First-principles data

- tetragonal NaLi₂TlTe₃ [P4/mmm, no. 123]: LDA (remark: doubtful) electronic DOS in a window of about ±0.4 eV centered on the Fermi energy 0.434 states/eV per atom
- D022 titanium trialuminide [I4/mmm, no. 139], Hf replacing Ti, 1-in-9 replacement: r²SCAN+rVV10 electronic DOS in a window of about ±0.4 eV centered on the Fermi energy 0.399 states/eV per atom